DFT results

Si₂GeP₃, 2D form by LDA (remark: doubtful: it includes the strain energy of another functional's geometry) → energy of mixing from GeP and SiP as such sheets 2.670 meV/atom